We ran HSE06 ΔSCF on r²SCAN geometries on oxygen on the carbon site neighboring scandium on the silicon site in 4H-SiC (4H polytype, charge +1, on the C site with 4 Si at 1.88 to 1.90 Å and the Si site with 4 C at 1.88 to 1.89 Å, atom: Sc with 4 C at 2.09 to 2.93 Å and 1 O at 2.12 Å, part of the defect) (remark: such values missed their lab check, which had only other elements) and found that its Sc 2p BE shift referenced to the scandium-on-silicon defect with charge -1 is 1.59 eV.